an O vacancy with added S near the interface of amorphous SiO2 on amorphous InGaZnO4, 0.7 Å into the amorphous InGaZnO4 from interface 2 by hybrid DFT (HSE06) (remark: one site in one model; shallow levels aren't counted) => preferred charge state for a Fermi level at the valence band top of amorphous InGaZnO₄ 2 e, thermodynamically stable charge state for E_F at the a-InGaZnO₄ CBM 0.00 e
extra O atom at an interstitial site near the amorphous HfO₂/amorphous InGaZnO₄ interface, 0.7 Å into the amorphous InGaZnO4 from interface 1, bonded to 1 In + 1 O at charge +1, bonded to 1 Ga + 1 In + 1 Zn at charge -2 by HISS (remark: one site in one model; shallow levels aren't counted; includes a wider rearrangement of the stack; the defect moves or rebonds away from this site; its depth differs with its charge) => preferred charge state for a Fermi level at the valence band top of amorphous InGaZnO₄ 1 e, thermodynamically stable charge state for E_F at the a-InGaZnO₄ CBM -2 e